Compound & Symmetry & System & Method & Remark & Result \\
\hline
an extra Rh atom in amorphous Si4O5N2 & - & charge 0, mean over cells' lowest sites & DD-PBE0 on r2SCAN geometries & not checked against measurements; a learned potential made the glass & solution energy (against a free Rh atom) -2.72 eV \\
wurtzite AlN & P63mc & Ca on Al's site, charge +1, spin 1, about Cs symmetry, nucleus: Al with 4 N at 1.87 to 1.90 Å, 4.54 Å from the atom with the most spin, mean of 2 alike & PBEsol on HSE06 geometries & the isotropic part lacks core polarization & isotropic ²⁷Al hyperfine coupling a 0.41 MHz; axial ²⁷Al hyperfine coupling b (A∥ = a + 2b) 0.77 MHz \\
β-Si$_{3}$N$_{4}$ (0001) surface without adsorbates & - & Cl atom (bonded to Si; Cl-Si 2.09 Å; one of 2 alike) of intact adsorbed Si2Cl6, at a coverage of 0.67/nm² & PBEsol ΔSCF on r2SCAN+rVV10 geometries & its lab check passed, but had no case like this; the surface is metastable, as it has a lower form; partly dissociated, with a bond stretched by over 18%; at best metastable, as a reacted form is lower & core-level Cl 2p3/2 binding energy (from the vacuum level of the adsorbate-free surface, calibrated to one measured line) 204.74 eV \\
hydroxylated m-HfO$_{2}$($\bar{1}$11) slab with 2.3 singly coordinated and 2.3 bridge-bonded OH groups per nm² of surface & - & Cl atom (bonded to Ga) of intact adsorbed GaCl3, at a coverage of 0.76/nm² & r2SCAN+rVV10 & - & bond length Cl-Ga 2.14 Å; height above the adsorbate-free surface's top heavy atom 3.2 Å \\
cubic Y$_{2}$O$_{3}$ & #206 & Si$_{\mathrm{Y}}$–Vac$_{\mathrm{Y}}$, charge -2, on the Y site with 6 O at 2.25 to 2.33 Å, atom: O with 1 Si at 1.64 Å and 2 Y at 2.43 to 2.46 Å, 1.6 Å from the defect & DFT (r2SCAN) & - & Bader charge of O (ground state) -1.58 e; change in the Bader charge of O (from the perfect crystal) -0.11 e \\
hexagonal GaN & - & Fe$_{\mathrm{Ga}}$–Vac$_{\mathrm{Ga}}$, spin magnetic moments of 2 and 3 μB in charge states 0 and -1, respectively & HISS & the spin is unsure; may be a broken-symmetry spin state; such values missed their lab check & emission width at 0 K (electron capture at charge 0) 0.43 eV; emission width at 0 K (hole capture at charge -1) 0.41 eV \\
hydroxylated bixbyite In$_{2}$O$_{3}$(111) with 3.4 bridging OH/nm² & - & reaction O-H* + O-In(NMe2)2* → (O)2In(NMe2)* + HNMe2 (later ligand exchange; following O-H* + In(NMe2)3 → O-In(NMe2)2* + HNMe2; the grafted In is bonded to two O of the surface), 1.78 nm² surface cell & ωB97M-V//r2SCAN+rVV10 & r2SCAN+rVV10 missed its lab check on barriers & activation barrier 0.16 eV; reverse barrier (from the adsorbed products) 0.12 eV \\
hydroxylated monoclinic ZrO$_{2}$($\bar{1}$11) surface bearing 4.5 bridging OH/nm² & - & etch step *Zr + *OH + HBr(g) → *Zr-Br + H2O(g) (HBr turning OH into H2O), 1.33 nm² surface cell & r2SCAN+rVV10 & - & Zr-Br distance in the product between the atoms that were meant to bond 3.36 Å \\
bare RuAl(110) & - & Ru atom (bonded to 6 C, and to 2 Ru and 2 Al of the surface) of intact adsorbed RuCp2, coverage 1.00 per nm² & r2SCAN ΔSCF on r2SCAN+rVV10 geometries & its lab check passed, but had no case like this; partly dissociated, with a bond stretched by over 18%; its calibration, in a metal, may not carry over; at best metastable, as a reacted form is lower; less sure for a transition metal in a compound & core-level Ru 3d5/2 binding energy (from the Fermi level, calibrated to one measured line) 279.70 eV \\
Cl on O's site in amorphous Ga-Zn oxide (Ga:Zn = 5:1) & - & at an O site originally bonded to Ga at 1.79 Å, Ga at 1.88 Å, Ga at 1.91 Å, Fermi level at the conduction band minimum, against ½Cl2 and ½O2 & hybrid DFT (HSE06) & a learned potential made the glass; not checked against measurements; one site in one model & formation energy (charge +1) 3.47 eV \\
reaction Ru(EtCp)(dmpd)* → Ru(CH3C(CH)CHC(CH2)CH3)(EtCp)* + H* on Ru(0001) precovered with 7.5 CO per nm² & - & 1.59 nm² cell, dmpd: 2,4-dimethylpentadienyl & RPBE//rev-vdW-DF2 & any barrier to entering the layer is left out & energy of the transition state relative to the gas-phase reactant 2.76 eV \\
first saddle point for HF$_{2}$⁻-driven Zr-O bond cleavage in Zr(OH)$_{3}$-OZr(OH)$_{3}$, a cluster model for ZrO$_{2}$, with the NH$_{4}$⁺ cation, in aqueous solution & - & 3 further explicit waters, etchant at 1 mol/L, its parts already together, a path on which the metal first binds the new group; at this point: Zr-F forms & ωB97M-V/SMD//B3LYP-D4 & - & Zr-O Wiberg bond order (bond to the leaving group) 1.13 \\
water-induced In–O bond scission in aqueous InF$_{2}$(H$_{2}$O)-OIn(OH)$_{2}$(H$_{2}$O) (a molecular model of In$_{2}$O$_{3}$) & - & hydrolysis in pure water, 3 additional explicit water molecules & ωB97M-V/SMD//B3LYP-D4 & this method missed its lab check; the change with temperature is unreliable; the metal has fewer neighbors than in many solids, so may react far more easily than its film; the metal may hold too few waters; ωB97M-V's barriers on metals are below measured ones; forms with a further bridge, which can be much lower, were left out & Gibbs energy barrier at 80 °C (largest rise from the reactants or any minimum reached first) 46.4 kJ/mol; log10 of the Eyring rate per bond in s⁻¹ (80 °C, in pure water) 6.0; Gibbs energy barrier at 160 °C (largest rise from the reactants or any minimum reached first) 48.4 kJ/mol; log10 of the Eyring rate per bond in s⁻¹ (160 °C, in pure water) 7.1 \\
HCOOH adsorbed on Ir(111) precovered with 3.9 CO per nm² & - & 1.03 nm² cell & rev-vdW-DF2 & - & shortest bond from adsorbate O to surface Ir 2.19 Å; longest O-C bond length within the adsorbate 1.30 Å; C-H bond length within the adsorbate 1.10 Å; O-H bond length within the adsorbate 1.02 Å \\
bare Mo(110) & - & O atom (bonded to C and Hf, and to Mo of the surface; one of 3 alike) of intact adsorbed Hf(OtBu)4, coverage 0.65 per nm² & RPBE ΔSCF on r2SCAN+rVV10 geometries & not checked against measurements & core-level O 1s binding-energy shift (relative to O bonded to C and Hf in gaseous Hf(OtBu)4, after adding the adsorbate-free surface's work function) -0.38 eV \\
C_Si near the 4H-SiC(11$\bar{2}$0)/SiO$_{2}$ interface & - & 0.6 Å deep in the a-SiO$_{2}$ layer measured from interface 2, bonded to 1 C and 3 O & HISS & one site in one model; involves a charge that breaks a bond of the interface's own; its depth differs with its charge; the same calculation in HSE06 missed its lab check & effective correlation energy U (charge -1) 0.42 eV \\
SiH$_{2}$I$_{2}$ on the Si-terminated TiSi$_{2}$(111) slab (Strukturbericht C54, initial Cl adatom density 10.3 per nm²) & - & surface cell area 1.36 nm² & r2SCAN+rVV10//rev-vdW-DF2 & the same calculation in rev-vdW-DF2 missed its lab check on clean surfaces; the surface itself rearranges; the layer rearranges into a lower form than its reference; a pose with a barely broken bond is lower; an adsorbed state may be short-lived; it may split as it lands; the layer has a lower arrangement that the search missed; may include a further rebuilding of the surface; it binds differently on the clean surface & change in adsorption energy from the clean surface (positive if weaker) -0.02 eV \\
Si(100)-(2×1):H,OH with one of each on every dimer and all OH along the same edge of the row & - & C atom (in CH2O; bonded to 2 H and O, and to Si of the surface) of reacted HCHO (inserted into a surface Si-Si bond), at a coverage of 0.85/nm² & HSE06 ΔSCF on r2SCAN+rVV10 geometries & the surface is metastable, as it has a lower form; other products may be lower & core-level C 1s binding energy (from the vacuum level of the adsorbate-free surface, calibrated to one measured line) 290.23 eV \\
pristine Cu$_{2}$O(111) & - & C atom (bonded to 3 H and O) of intact adsorbed MeOH, at a coverage of 0.81/nm² & r2SCAN on r2SCAN+rVV10 geometries & another termination may be more stable; the surface is metastable, as it has a lower form; includes a rearrangement of the slab; less sure, as electrons probably drifted into a level that the hole pulls down & Bader charge of C (with the core hole, counting its charge) -0.62 e; adsorbate's gain of Bader electrons with the core hole (which overstates the charge transfer) 0.21 \\
reaction TiCpCl3* + H* → TiCpCl2* + HCl* on Al-terminated γ-TiAl(110) precovered with 6.6 H per nm² & - & surface cell area 1.37 nm² & r2SCAN+rVV10//rev-vdW-DF2 & the same calculation in rev-vdW-DF2 missed its lab check on clean surfaces' barriers; the layer has a lower arrangement that the search missed; the energy of spin polarization is rev-vdW-DF2's; the path's real top is probably higher; only an estimate, as no saddle converged; the slab's lower magnetic state isn't used; it binds differently on the clean surface; the clean surface's value is doubtful & energy of the transition state less that on the clean surface, both relative to the gas 0.04 eV \\
Mo$_{3}$Si & #223 & free-standing (100) slab, 1.41 nm thick,, projected on atom-centered spheres, transport at 300 K along the in-plane <100> axis of higher resistivity, slab of 11 atomic layers ending in Mo/Si planes on both sides & DFT (r2SCAN) & - & share of the ballistic conductance (layer 1 from the top, Mo/Si) 15.8 %; share of the ballistic conductance (layer 2 from the top, Mo) 5.8 %; share of the ballistic conductance (layer 3 from the top, Mo/Si) 7.3 %; share of the ballistic conductance (layer 4 from the top, Mo) 4.4 %; share of the ballistic conductance (layer 5 from the top, Mo/Si) 10.7 %; share of the ballistic conductance (layer 6 from the top, Mo) 5.9 % \\
product complex of the gas-phase protolysis RhCp(CO)2 + HBr → RhBr(CO)2 + CpH & - & 2S+1 = 1 & PW6B95-D3(BJ)//ωB97X-D3(BJ) & not checked against measurements & enthalpy at 298 K relative to the separated reactants -31.4 kJ/mol \\
low-cristobalite SiO$_{2}$(101) (single-silanol coverage: 4.9 nm⁻²) & - & band of the rock of CH3 bonded to N (the highest in wavenumber of 3 such; 3 modes per cell) at the reacting site after the step O-H* + Mo(NMe2)4 → O-Mo(NMe2)3* + HNMe2, cell area 1.6 nm² & r2SCAN+rVV10 & the product may have lower forms & share of the named motion in the band 68 % \\
TiRu & #221 & rhodium diffusing by the vacancy mechanism, Rh substituting for Ti together with an Ti vacancy as the initial state, whose lowest-energy solute-vacancy complex places Rh on an Ru site & optB86b-vdW on r2SCAN geometries & not checked against measurements; an upper bound; activation energies built on it missed their lab check & migration barrier (in all three dimensions) 2.45 eV; top of the highest hop in which the guest moves (above the lowest guest-vacancy pair) 0.94 eV \\